DFT results

Task: estimate the PET-OMat-S (machine-learned potential) result for tetragonal Y3ZnHgIn (space group I4/mmm).
Answer: formation energy -0.46 eV atom⁻¹

Q: What does LDA give for orthorhombic GaAlSb2 (space group Pmc2_1)?
A: The formation energy is -0.16 eV atom⁻¹.

Task: estimate the SevenNet-0 (machine-learned potential) result for Zr2TiHfN4 (space group I4/mmm).
Answer: formation energy -1.73 eV atom⁻¹

Task: estimate the HSE06 result for LiNbO3-type ZnGeO3 (space group R3c).
Answer: formation energy -1.61 eV atom⁻¹

Q: What does r2SCAN+rVV10 give for tetragonal Ti2Pt (space group I4/mmm)?
A: The formation energy is -0.77 eV atom⁻¹.

Q: What does SCAN+rVV10 give for LiHf4InC2 (space group P-6m2) (remark: doubtful: it includes the strain energy of another functional's geometry)?
A: The formation energy is -0.62 eV atom⁻¹.

Q: What does SevenNet-0 (machine-learned potential) give for rhombohedral CaNi3 (space group R-3m)?
A: The formation energy is -0.08 eV atom⁻¹.

Q: What does rev-vdW-DF2 give for tetragonal AgCuAsO4 (space group I-4) (remark: doubtful: it includes the strain energy of another functional's geometry)?
A: The formation energy is -0.84 eV atom⁻¹.

Task: estimate the HSE06 result for cubic HfPtCu4 (space group F-43m) (remark: doubtful: it includes the strain energy of another functional's geometry).
Answer: formation energy -0.41 eV atom⁻¹

Q: What does vdW-DF-C09 give for Sn3SiO8 (space group C2) (remark: doubtful: it includes the strain energy of another functional's geometry)?
A: The formation energy is -1.56 eV atom⁻¹.

Q: What does PBEsol give for trigonal CdHg3Zn4Se8 (space group P3m1)?
A: The formation energy is -0.45 eV atom⁻¹.

Q: What does r²SCAN give for orthorhombic Ag2PS3 (space group Imm2)?
A: The formation energy is -0.19 eV atom⁻¹.

Q: What does r²SCAN give for cubic Ni4SnSiO8 (space group F-43m)?
A: The formation energy is -1.65 eV atom⁻¹.

Q: What does HSE06 give for monoclinic K2Cd2OSe2 (space group C2/m)?
A: The formation energy is -1.08 eV atom⁻¹.

Q: What does AM05 give for orthorhombic CsSnBr3?
A: The formation energy is -1.25 eV atom⁻¹.

Q: What does mBEEF give for BaLaNi2As2 (space group P-3m1) (remark: doubtful: it includes the strain energy of another functional's geometry)?
A: The formation energy is -0.99 eV atom⁻¹.

Q: What does RPA@r2SCAN give for cubic NaCdP (space group F-43m)?
A: The formation energy is -0.39 eV atom⁻¹.

Q: What does r²SCAN give for orthorhombic Mn2IrB2 (space group Cmmm)?
A: The formation energy is -0.41 eV atom⁻¹.

Q: What does PBEsol give for rhombohedral CdGaAsSe (space group R3m)?
A: The formation energy is -0.41 eV atom⁻¹.

Q: What does r2SCAN+SOC give for monoclinic Be2HgZnSe4 (space group Cm) (remark: doubtful: it includes the strain energy of another functional's geometry)?
A: The formation energy is -0.66 eV atom⁻¹.

Task: estimate the PBEsol result for orthorhombic PtRuCuAl3 (space group Pmm2).
Answer: formation energy -0.22 eV atom⁻¹

Q: What does rVV10 give for tetragonal Nb3Se2 (space group I4/mmm)?
A: The formation energy is -0.56 eV atom⁻¹.

Task: estimate the PBEsol result for orthorhombic Ti2TaAl3 (space group Cmmm).
Answer: formation energy -0.36 eV atom⁻¹

Q: What does SevenNet-l3i5 (machine-learned potential) give for tetragonal SrAgLiSi2 (space group I-4m2)?
A: The formation energy is -0.35 eV atom⁻¹.

Q: What does r2SCAN+D3(BJ)-ATM give for tetragonal Rb2LiZrOF5 (space group I4mm)?
A: The formation energy is -3.41 eV atom⁻¹.

Q: What does r²SCAN give for tetragonal SrZnSi2N4 (space group I-4)?
A: The formation energy is -1.03 eV atom⁻¹.

Q: What does MACE-MPA-0 (machine-learned potential) give for rhombohedral Mg2Pd3In (space group R-3m)?
A: The formation energy is -0.49 eV atom⁻¹.

Task: estimate the HSE06 result for Nb3N2 (space group R-3c).
Answer: formation energy -1.12 eV atom⁻¹

Task: estimate the SOGGA11 result for tetragonal SrTa2Si2C (space group P4/mmm).
Answer: formation energy -0.52 eV atom⁻¹

Task: estimate the PET-OMat-S (machine-learned potential) result for ZrNbC2 (space group R3m).
Answer: formation energy -0.49 eV atom⁻¹

Q: What does LDA give for trigonal TiPtS2Se2 (space group P3m1)?
A: The formation energy is -0.86 eV atom⁻¹.

Q: What does PET-OMAD-S (machine-learned potential) give for orthorhombic MgHgSe2 (space group Pmn2_1)?
A: The formation energy is -0.66 eV atom⁻¹.